near-interfacial V_O defect with one N atom added, a-HfO2 on a-In3GaZn2O8, 0.1 Å from interface 1 on the amorphous HfO2 side | HISS (remark: one site in one model; not checked against measurements) | binding energy of N relative to a free N atom (positive if bound), charge state 0 before and after binding: 5.01 eV